{"compound": "θ-alumina", "space_group": "C2/m", "method": "PBE", "lowest zone-centre optic mode frequency (negative when imaginary) [1/cm]": 189.4}